the gas-phase ion-pair formation e⁻ + BMe2(NH2) → BMe2⁺ + NH2⁻ + e⁻ was studied in ωB97M-V//ωB97X-D3(BJ) (remark: not checked against measurements), where its thermochemical threshold energy at 0 K equals 11.07 eV.

Within B2GP-PLYP-D3(BJ)//ωB97X-D3(BJ), the gas-phase dissociative ionization e⁻ + Ti(tBu)Cl3 → TiCl3 + tBu⁺ + 2 e⁻ (remark: not checked against measurements) is found to have a thermochemical threshold energy at 0 K of 8.90 eV.

the gas-phase dissociative ionization e⁻ + AlCl2(OH) → AlCl(OH)⁺ + Cl + 2 e⁻ was studied in PBE0-D3(BJ)//ωB97X-D3(BJ) (remark: not checked against measurements), where its thermochemical threshold energy at 0 K equals 12.56 eV.

dissociative electron attachment to gas-phase SbCl$_4$ yielding Cl⁻ and SbCl$_3$ was studied in CCSD(T)//ωB97X-D3(BJ) (remark: not checked against measurements), where its thermochemical threshold energy at 0 K equals -2.69 eV.

Within PBE0-D3(BJ)//ωB97X-D3(BJ), the gas-phase dissociative ionization e⁻ + Cr(acac)3 → Cr(acac)2⁺ + acac + 2 e⁻ (acac: acetylacetonato) (remark: not checked against measurements) is found to have a thermochemical threshold energy at 0 K of 9.62 eV.

Within ωB97M-V//ωB97X-D3(BJ), the gas-phase ion-pair formation e⁻ + TeHI → TeI⁺ + H⁻ + e⁻ (remark: not checked against measurements) is found to have a thermochemical threshold energy at 0 K of 10.22 eV.

the gas-phase dissociative ionization e⁻ + MoCl5(SH) → MoCl4(SH) + Cl⁺ + 2 e⁻ was studied in PBE0-D3(BJ)//ωB97X-D3(BJ) (remark: not checked against measurements), where its thermochemical threshold energy at 0 K equals 14.04 eV.

the gas-phase dissociative ionization e⁻ + HfCpF3 → HfF3 + Cp⁺ + 2 e⁻ was studied in B2GP-PLYP-D3(BJ)//ωB97X-D3(BJ) (remark: not checked against measurements), where its thermochemical threshold energy at 0 K equals 12.67 eV.